First-principles data

r2SCAN+rVV10 gives a free-standing 2D crystal of CrPS4 in C2/m, no. 12 (2-layer) a conduction band minimum below the vacuum level of 4.90 eV.

HSE06@PBE predicts that the (100) surface of NaAg2SbS4 in I-42m (9.1 Å film) has a conduction band minimum below the vacuum level of 4.02 eV.

DFT-PBE gives the BaPI (010) surface in Cc, no. 9 (7.6 Å thick film) (remark: doubtful: the cells may differ in a second way, such as a distortion that only some of them made, so their differences needn't come from the stated change) a conduction band minimum below the vacuum level of 3.84 eV.

DFT-PBE gives a neutral Ge vacancy (site 1 of 2) in a sheet of GeAsSe (24-atom cell) a conduction band minimum below the vacuum level of 4.31 eV.

DFT (r2SCAN) predicts that a free-standing 2D crystal of WSSe in R3m, no. 160 (2-layer) (remark: doubtful) has a conduction band minimum below the vacuum level of 4.62 eV.

DFT (r2SCAN) predicts that the (100) surface of HfSiO4 in Pmn21 (4.5 Å film) has a conduction band minimum below the vacuum level of 3.22 eV.

DFT-PBEsol gives a (0001)-oriented surface of low quartz (SiO2) (9.1 Å thick film) a conduction band minimum below the vacuum level of 4.69 eV. Experiment gives SiO2 (phase not stated) an electron affinity of 0.9 eV.

PBE0@PBE gives the ZnHgSSe (11-20) surface in R3m, no. 160 (4.1 Å thick film) a conduction band minimum below the vacuum level of 3.35 eV.

HSE06@PBE gives a free-standing 2D crystal of ordered Sn0.5Ge0.5S2 in P2/m, no. 10 (2-layer) a conduction band minimum below the vacuum level of 5.41 eV.

HSE06@PBE gives the Zn4SSe2Te (11-20) surface in P3m1, no. 156 (8.0 Å thick film) a conduction band minimum below the vacuum level of 3.22 eV.

DFT-PBE gives the Ga3AsSb2 (11-20) surface in P3m1, no. 156 (4.3 Å thick film) a conduction band minimum below the vacuum level of 3.87 eV.

HSE06@PBE predicts that the (11-20) surface of w-BN in P63mc (3.8 Å film) has a conduction band minimum below the vacuum level of 3.52 eV. Experiment gives BN (cubic, F-43m) an electron affinity of -0.3 eV.